formula & system & theory & d(Ru_ads–Al_surf), shortest [Å] & d(O_ads–Al_surf), shortest [Å] & longest ruthenium-carbon bond length in the adsorbate [Å] & maximum C–C bond distance in the adsorbate [Å] & longest carbon-oxygen bond length in the adsorbate [Å] \\
\hline
Ru(acac)2 adsorbed on Al-terminated RuAl(100) & acac: acetylacetonate & rev-vdW-DF2 & 2.38 & 1.79 & 2.27 & 1.51 & 1.36 \\